| crystal | space group | case | functional | result |
|---|---|---|---|---|
| Zr₂ON₂ | Immm, no. 71 | - | r²SCAN | volume 14.0 Å³/atom |
| YAgTa₂Te₆ | P-1, no. 2 | - | r2SCAN+rVV10 | volume 28.3 Å³/atom |
| ScAl₃N₄ | Pm-3m, no. 221 | - | r²SCAN | magnetic moment 0.00 μB/atom |
| ZrW₂O₇ | P2₁, no. 4 | - | r2SCAN+rVV10 | density 7.94 g/cm³; energy above competing phases 53 meV/atom; cohesive energy 6.95 eV/atom; states at Fermi level 0.07 per eV per atom |
| InSi | P-3m1 | - | r²SCAN | density 4.73 g/cm³; cohesive energy 3.43 eV/atom; states at Fermi level 0.15 per eV per atom |
| Ga2IrO5 | P21/c | - | the learned potential PET-MAD, at its own relaxed structure and not DFT's | volume in a learned potential, at its own relaxed structure 9.98 Å³ per atom; formation energy in a learned potential, at its own relaxed structures -1.566 eV per atom; energy above rivals in a learned potential, at its own relaxed structures 96 meV per atom |
| ZnMn₂SiS₅ | P2₁/c, no. 14 | - | r2SCAN+rVV10 | calculated band gap 1.21 eV |
| BaY₂SnSe₆ | P2₁/m, no. 11 | - | r²SCAN | volume 28.1 Å³/atom |
| TlAgF₄ | R-3m, no. 166 | - | GW (G0W0 from HSE06) | calculated band gap 3.24 eV |
| SrRu2O4 | I41/amd | - | r²SCAN | volume 14.6 Å³/atom |
| (11-22) Zr₂Mn₃Ge surface | P6₃/mmc, no. 194 | - | r²SCAN | surface energy 1.80 J/m2 |
| TiW2O6 | P21 | - | r2SCAN+U | formation energy -2.41 eV/atom |
| BaWF8 | Pna21 | - | r²SCAN | formation energy -3.31 eV/atom |
| YAgS2 | R-3m | - | G0W0 from r2SCAN | least direct gap by G0W0 from r2SCAN 3.59 eV; excess of the least direct gap over the band gap by G0W0 from r2SCAN 0.27 eV |
| NiTeSe₅ | P1, no. 1 | - | r2SCAN+rVV10 | magnetic moment 0.01 μB/atom |
| Mo3Mn | P4/mmm | (111) surface | r²SCAN | surface energy 2.94 J/m2 |